Computed values

Q: What does r²SCAN give for an O atom (bonded to 1 In and 3 Zn; 3.42 Å from the defect) at an O vacancy (charge 0; the missing O was bonded to 1 In and 3 Zn; nearest metals Zn at 1.8 Å, Zn at 1.8 Å, Zn at 1.8 Å, In at 2.2 Å and Zn at 3.1 Å) in amorphous ternary oxide containing indium and zinc in a mole ratio of 1 to 3 (remark: not checked against measurements; a learned potential made the glass; includes a lasting rearrangement of the glass; with the core hole its sign may differ)?
A: The initial-state ΔBE(O 1s) vs. the O mean in the defect-free film is -0.14 eV and the change in the atom's initial-state O 1s binding energy on introducing the defect is -0.16 eV.

Task: estimate the r²SCAN result for an O atom (bonded to 2 In and 1 Ga; 3.86 Å from the defect) at interstitial H (charge +1; as a hydroxyl; nearest metals Ga at 2.3 Å, Zn at 2.5 Å, In at 2.7 Å, Ga at 2.7 Å and Zn at 2.8 Å) in non-crystalline In–Ga–Zn oxide with [In]:[Ga]:[Zn] = 2:1:1 (remark: not checked against measurements; a learned potential made the glass; without the cell's charged background, about 0.2 eV higher per unit of positive charge; with the core hole its sign may differ).
Answer: initial-state ΔBE(O 1s) vs. the O mean in the defect-free film 0.36 eV and change in the atom's initial-state O 1s binding energy on introducing the defect 0.33 eV

Task: estimate the r²SCAN result for an O atom (bonded to 1 In and 2 Zn; 2.75 Å from the defect) at interstitial H (charge +1; as a hydroxyl; nearest metals Ga at 2.5 Å, Zn at 2.5 Å, Zn at 2.6 Å, Zn at 2.7 Å and In at 2.8 Å) in non-crystalline In–Ga–Zn oxide with [In]:[Ga]:[Zn] = 1:1:4 (remark: not checked against measurements; a learned potential made the glass; without the cell's charged background, about 0.2 eV higher per unit of positive charge; with the core hole its sign may differ).
Answer: initial-state ΔBE(O 1s) vs. the O mean in the defect-free film -0.97 eV and change in the atom's initial-state O 1s binding energy on introducing the defect -0.02 eV

Task: estimate the r²SCAN result for an O atom (bonded to 1 In and 4 Zn; 2.63 Å from the defect) at interstitial H (charge -1; as H on metal; nearest metals Zn at 1.6 Å, Zn at 1.7 Å, Zn at 2.7 Å, Zn at 2.8 Å and In at 2.8 Å) in amorphous ternary oxide containing indium and zinc in a mole ratio of 1 to 5 (remark: not checked against measurements; a learned potential made the glass; usually not the lowest form at this charge; without the cell's charged background, about 0.2 eV higher per unit of positive charge; with the core hole its sign may differ).
Answer: initial-state ΔBE(O 1s) vs. the O mean in the defect-free film 0.18 eV and change in the atom's initial-state O 1s binding energy on introducing the defect -0.28 eV